First-principles data

Formula  Case  Method  Remark  Decimal log of the ratio of uptake rates on TaN(100) and on SiO2 at 150 °C  Decimal log of the ratio of uptake rates on TaN(100) and on SiO2 at 250 °C  Decimal log of the ratio of uptake rates on TaN(100) and on SiO2 at 350 °C
bare cubic TaN(100), distorted versus amorphous SiO2 with 4.1 OH per nm²  initial uptake of dichlorobis(cyclopentadienyl)hafnium with no inhibitor, precursor pressure at the surface 10 Pa  transition-state theory on rev-vdW-DF2//r2SCAN+rVV10 (no better than guessing on published processes)  this method missed its lab check on sticking probabilities; first steps on ideal surfaces, not a film's selectivity; one patch of a glass that a learned potential made; the reference surface relaxed to a lower form; the slab has a lower form; this approach missed its lab check on selectivity; uptake on SiO2 may be too low; uptake on TaN(100) may be too high  3.9  4.5  4.9